intermetallic La<sub>5</sub>CoIn<sub>2</sub> in Pbam
functional: r²SCAN
V/N: 31.6 Å³/atom